Computed values

Calculations on the gas-phase ion-pair formation e⁻ + GeH3(tBu) → GeH2(tBu)⁺ + H⁻ + e⁻ with B2GP-PLYP-D3(BJ)//ωB97X-D3(BJ) (remark: not checked against measurements) yield a thermochemical onset at 0 K of 9.98 eV.
With B2GP-PLYP-D3(BJ)//ωB97X-D3(BJ), we obtain for the gas-phase ion-pair formation e⁻ + GeMe2I2 → GeMe2I⁺ + I⁻ + e⁻ (remark: not checked against measurements) a thermochemical onset at 0 K of 6.76 eV.
Calculations on the gas-phase dissociative ionization e⁻ + GeHFCl2 → GeHFCl + Cl⁺ + 2 e⁻ with B2GP-PLYP-D3(BJ)//ωB97X-D3(BJ) (remark: not checked against measurements) yield a thermochemical onset at 0 K of 16.90 eV.
With r2SCAN-D4//ωB97X-D3(BJ), we obtain for the gas-phase dissociative electron attachment e⁻ + GeMe3Et → GeMe3⁻ + C2H5 (remark: not checked against measurements) a thermochemical onset at 0 K of 1.84 eV.